compound	case	functional	remark	result
Ru(0001)-p(2×2)-O (θ = 1/4, hcp sites)	C atom (in CH3Zn; bonded to 3 H and Zn) of reacted ZnMe2 (split into CH3Zn (on Ru) and CH3 (on Ru)), adsorbed at a surface density of 0.99 × 10¹⁴ per cm²	r2SCAN ΔSCF on r2SCAN+rVV10 geometries	not checked against measurements; other products may be lower	core-level C 1s binding-energy shift (relative to C bonded to 3 H and Zn in gaseous ZnMe2, after adding the adsorbate-free surface's work function) -1.50 eV; initial-state part of the C 1s shift (relative to C bonded to 3 H and Zn in gaseous ZnMe2, after adding the adsorbate-free surface's work function) 0.57 eV; final-state (screening) part of the C 1s shift (relative to C bonded to 3 H and Zn in gaseous ZnMe2, after adding the adsorbate-free surface's work function) -2.07 eV
clean a-Al₂O₃ slab	C atom (in C5H7O2; bonded to 3 H and C; one of 2 alike) of reacted acetylacetone (enol) (split into C5H7O2 (on Al) and H (on O)), adsorbed at a surface density of 0.90 × 10¹⁴ per cm²	HSE06 ΔSCF on r2SCAN+rVV10 geometries	not checked against measurements; one small patch, and a learned potential made the glass; other products may be lower	core-level C 1s binding-energy shift (relative to C bonded to 3 H and C in gaseous Hacac, a mean over 2 such atoms) 0.24 eV